Formula & Symmetry & System & Functional & Result & measured \\
\hline
hexagonal Li1 O1 Tl1 & P6$_{3}$mc & - & r2SCAN & computed energy gap 1.72 eV & - \\
LaAgAuGa2 & P4/nmm & on the lattice of LaRhAuGa2 & optPBE-vdW & computed energy gap 0.00 eV & - \\
NbVIr10 & C2/m & - & r2SCAN & ρ 19.97 g/cm^3; mean NN distance 2.676 angstrom; length of lattice vector a 7.712 angstrom; lattice parameter b 7.732 angstrom; cell parameter along the c axis 6.076 angstrom; cell angle beta (conventional cell) 108.5 degrees & - \\
Sc2HfZr3Zn6 & I4mm & +2% biaxial strain in the (001) plane, other dimensions held & HSE06 & electronic DOS in a window of about ±0.4 eV centered on the Fermi energy 0.506 states/eV per atom & - \\
monoclinic Bi2 Pb1 Se2 Te2 & P2/m & -1.5% [100] uniaxial strain & r2SCAN+rVV10 & direction-averaged hole mass m$_{h}$ (harmonic mean) 0.203 m0; total energy per atom referenced to zero strain 1.179 meV per atom; σ (uniaxial, tension positive) -0.752 GPa & - \\
fcc cobalt metal & - & - & PBEsol & B$_{0}$ 244 GPa & bulk modulus = 187 GPa (fcc) \\
orthorhombic Cu1 Nb1 Rh2 Ti1 & Ama2 & with the lattice vectors of TiNbCo$_{2}$Cu & r2SCAN+rVV10 & electronic DOS in a window of about ±0.4 eV centered on the Fermi energy 0.659 states/eV per atom & - \\
Pd6AuCu2Sn3 & Pmmm & -0.75% biaxial strain in the (010) plane & r2SCAN & electronic DOS in a window of about ±0.4 eV centered on the Fermi energy 0.432 states/eV per atom; total energy per atom referenced to zero strain 0.799 meV per atom; average in-plane normal stress (+ tensile, − compressive) -1.038 GPa & - \\